Calculated properties

We ran PBEsol, for the best-conducting or the mean polarisation on tetragonal Pt<sub>2</sub>BaP<sub>2</sub> [#139] (wavelength: 633, thickness: 10) and found that its lowest plasmon energy (best-conducting or mean polarization) is 14.25 eV.
We ran r2SCAN, for the best-conducting or the mean polarisation on cubic Ru<sub>3</sub>LuC [#221] and found that its lowest plasmon energy (best-conducting or mean polarization) is 12.83 eV.
We ran r2SCAN, for the best-conducting or the mean polarisation on BaAl2Si2 [Cmcm] and found that its lowest plasmon energy (best-conducting or mean polarization) is 12.68 eV.
We ran r2SCAN, for the best-conducting or the mean polarisation on tetragonal Ni<sub>2</sub>YGe<sub>2</sub> [#139] (remark: above a zero of ε1 at 1.94 eV that is too damped to count) and found that its lowest plasmon energy (best-conducting or mean polarization) is 17.04 eV.
When tetragonal BaSbTe<sub>3</sub>F [#129] is calculated with r2SCAN+rVV10, for the best-conducting or the mean polarisation, the lowest plasmon energy (best-conducting or mean polarization) is 4.90 eV.
When trigonal Cd<sub>3</sub>Sc<sub>3</sub>CN [#156] (wavelength: 633, thickness: 10) is calculated with PBEsol, for the best-conducting or the mean polarisation (remark: above a zero of ε1 at 7.53 eV that is too damped to count), the lowest plasmon energy (best-conducting or mean polarization) is 11.68 eV.
We ran r2SCAN, for the best-conducting or the mean polarisation on TiNbN2 [R-3m] (remark: above a zero of ε1 at 3.28 eV that is too damped to count) and found that its lowest plasmon energy (best-conducting or mean polarization) is 15.61 eV.
When Mg5Ti2Si2C [P-3m1] is calculated with r2SCAN, for the best-conducting or the mean polarisation, the lowest plasmon energy (best-conducting or mean polarization) is 14.40 eV.
When PtAlGe [Pnma] (wavelength: 633, thickness: 10) is calculated with PBEsol, for the best-conducting or the mean polarisation, the lowest plasmon energy (best-conducting or mean polarization) is 17.94 eV.
We ran PBEsol, for the best-conducting or the mean polarisation on CsCl-type TlCa [#221] (wavelength: 555, thickness: 10) and found that its lowest plasmon energy (best-conducting or mean polarization) is 10.11 eV.
When tetragonal In<sub>2</sub>Au<sub>2</sub>Li<sub>3</sub>Na [#115] is calculated with r2SCAN, for the best-conducting or the mean polarisation, the lowest plasmon energy (best-conducting or mean polarization) is 2.84 eV.
When tetragonal RuYAsO [#129] (wavelength: 633, thickness: 10) is calculated with r2SCAN, for the best-conducting or the mean polarisation, the lowest plasmon energy (best-conducting or mean polarization) is 16.67 eV.
We ran r2SCAN, for the best-conducting or the mean polarisation on RuIrBe2 [Fm-3m] (remark: above a zero of ε1 at 3.03 eV that is too damped to count) and found that its lowest plasmon energy (best-conducting or mean polarization) is 7.19 eV.
We ran r2SCAN+rVV10, for the best-conducting or the mean polarisation on tetragonal Bi<sub>2</sub>Pt<sub>2</sub>Li<sub>3</sub> [#122] (remark: above a zero of ε1 at 2.52 eV that is too damped to count) and found that its lowest plasmon energy (best-conducting or mean polarization) is 13.81 eV.
When LuPt2 [Fd-3m] is calculated with r2SCAN, for the best-conducting or the mean polarisation (remark: above a zero of ε1 at 1.24 eV that is too damped to count), the lowest plasmon energy (best-conducting or mean polarization) is 13.87 eV.
When tetragonal Mo<sub>2</sub>ThSi<sub>2</sub>C [#123] is calculated with r2SCAN, for the best-conducting or the mean polarisation, the lowest plasmon energy (best-conducting or mean polarization) is 17.55 eV.
We ran PBE, for the best-conducting or the mean polarisation on tetragonal MgY<sub>2</sub>Ge<sub>2</sub> [#127] (wavelength: 633, thickness: 10) and found that its lowest plasmon energy (best-conducting or mean polarization) is 14.02 eV.
We ran PBEsol, for the best-conducting or the mean polarisation on cubic Mo<sub>2</sub>PbO<sub>6</sub> [#225] (wavelength: 633, thickness: 10) and found that its lowest plasmon energy (best-conducting or mean polarization) is 1.89 eV.
When hexagonal Nb<sub>3</sub>S<sub>4</sub> [#176] is calculated with r2SCAN, for the best-conducting or the mean polarisation (remark: above a zero of ε1 at 0.85 eV that is too damped to count), the lowest plasmon energy (best-conducting or mean polarization) is 21.92 eV.
We ran r2SCAN, for the best-conducting or the mean polarisation on monoclinic MoNbIn<sub>4</sub>S<sub>4</sub> [#6] (wavelength: 633, thickness: 10) and found that its lowest plasmon energy (best-conducting or mean polarization) is 9.14 eV.
We ran r2SCAN, for the best-conducting or the mean polarisation on CaGaC3 [P6/mmm] and found that its lowest plasmon energy (best-conducting or mean polarization) is 8.50 eV.
We ran r2SCAN, for the best-conducting or the mean polarisation on tetragonal BiBaI [#129] and found that its lowest plasmon energy (best-conducting or mean polarization) is 2.33 eV.
When cubic In<sub>2</sub>PdLi [#225] is calculated with r2SCAN, for the best-conducting or the mean polarisation (remark: above a zero of ε1 at 1.78 eV that is too damped to count), the lowest plasmon energy (best-conducting or mean polarization) is 12.00 eV.
We ran r2SCAN, for the best-conducting or the mean polarisation on cubic Rh<sub>3</sub>YC [#221] and found that its lowest plasmon energy (best-conducting or mean polarization) is 7.62 eV.
When hexagonal SnZr<sub>2</sub>N [#194] (wavelength: 633, thickness: 10) is calculated with r2SCAN+rVV10, for the best-conducting or the mean polarisation, the lowest plasmon energy (best-conducting or mean polarization) is 14.80 eV.
When half-Heusler RuZrSb is calculated with r2SCAN+rVV10, for the best-conducting or the mean polarisation, the lowest plasmon energy (best-conducting or mean polarization) is 1.04 eV.
When hexagonal Tl<sub>5</sub>Ba [#191] (wavelength: 250, thickness: 10) is calculated with PBEsol, for the best-conducting or the mean polarisation, the lowest plasmon energy (best-conducting or mean polarization) is 9.32 eV.
We ran r2SCAN, for the best-conducting or the mean polarisation on orthorhombic PdAsS [#31] (wavelength: 517, thickness: 200) and found that its lowest plasmon energy (best-conducting or mean polarization) is 19.77 eV.
We ran r2SCAN, for the best-conducting or the mean polarisation on SrSb2SeF [P21/m] (remark: above a zero of ε1 at 0.20 eV that is too damped to count) and found that its lowest plasmon energy (best-conducting or mean polarization) is 14.76 eV.
We ran r2SCAN+rVV10, for the best-conducting or the mean polarisation on PbLu2O2 [I4/mmm] and found that its lowest plasmon energy (best-conducting or mean polarization) is 2.43 eV.
We ran r2SCAN, for the best-conducting or the mean polarisation on K2Lu3Zn6Ge4 [P-3m1] (wavelength: 633, thickness: 10) (remark: above a zero of ε1 at 0.81 eV that is too damped to count) and found that its lowest plasmon energy (best-conducting or mean polarization) is 13.39 eV.
We ran r2SCAN, for the best-conducting or the mean polarisation on orthorhombic BiHf [#63] (remark: above a zero of ε1 at 0.34 eV that is too damped to count) and found that its lowest plasmon energy (best-conducting or mean polarization) is 17.26 eV.